Calculated properties

* baddeleyite-type HfO2, Lu at the Hf position (Lu_Hf), charge 0, spin 1/2, about C1 symmetry, nucleus: O with 3 Hf at 2.04 to 2.16 Å, 2.71 Å from the atom with the most spin: HSE06 (remark: a lower, rearranged state exists) isotropic part of the ¹⁷O hyperfine tensor -11.3 MHz, electron–nuclear dipolar coupling constant T for ¹⁷O (A∥ = A_iso + 2T) -12.3 MHz, nuclear quadrupole coupling constant of ¹⁷O -1.43 MHz, nuclear quadrupole coupling asymmetry η 0.52, net spin within the atom's Voronoi cell 0.071 electrons, integrated s spin density inside the atomic PAW sphere 0.002 electrons